First-principles data

Q: What does r2SCAN ΔSCF on r2SCAN+rVV10 geometries give for a surface Ga atom (bonded to 4 O, and to N of the adsorbate; 0.8 Å below the adsorbate-free surface's top heavy atom) beside intact adsorbed Ti(NMe2)4 on amorphous InGaZnO$_4$ with a surface OH density of 6.9 nm⁻² (coverage 0.86 × 10¹⁴ cm⁻²) (remark: its lab check passed, but had no case like this; one small patch, and a learned potential made the glass; the surface is metastable, as it has a lower form; its calibration, in a metal, may not carry over)?
A: The Ga 2p3/2 XPS binding energy referred to the vacuum level of the surface before adsorption and calibrated to a single measured peak is 1121.67 eV.